ωB97M-V//ωB97X-D3(BJ) gives the reaction RuCl(CO)4⁺(g) → RuCl(CO)3⁺(g) + CO(g) (remark: not checked against measurements) an energy of dissociation at 0 K of 1.43 eV.
ωB97M-V//ωB97X-D3(BJ) gives the gas-phase dissociation GaCpMe2⁺ → GaMe2⁺ + Cp (remark: not checked against measurements) an energy of dissociation at 0 K of 1.09 eV.
ωB97M-V//ωB97X-D3(BJ) predicts that the gas-phase dissociation BMe2I⁺ → BMeI + CH3⁺ (remark: not checked against measurements) has an energy of dissociation at 0 K of 5.19 eV.
ωB97M-V//ωB97X-D3(BJ) predicts that the gas-phase dissociation MoCpCl2⁺ → MoCl2 + Cp⁺ (remark: not checked against measurements) has an energy of dissociation at 0 K of 4.77 eV.
ωB97M-V//ωB97X-D3(BJ) predicts that the gas-phase dissociation P2⁺ → P⁺ + P (parent molecule: diphosphorus) (remark: not checked against measurements) has an energy of dissociation at 0 K of 5.12 eV.
ωB97M-V//ωB97X-D3(BJ) predicts that the gas-phase dissociation SiHMeCl⁺ → SiMeCl + H⁺ (remark: not checked against measurements) has an energy of dissociation at 0 K of 8.64 eV.
ωB97M-V//ωB97X-D3(BJ) gives the gas-phase reaction TaH2Cl⁻ → TaHCl + H⁻ (remark: not checked against measurements; a ground state's spin is unsure) an energy of dissociation at 0 K of 3.54 eV.
ωB97M-V//ωB97X-D3(BJ) predicts that the gas-phase dissociation CoCp(NH3)⁺ → CoCp + NH3⁺ (remark: not checked against measurements) has an energy of dissociation at 0 K of 5.64 eV.